Computed values

According to r²SCAN, Ni4Sc3Y [P2_1/m] has a V/N of 17.2 Å³/atom.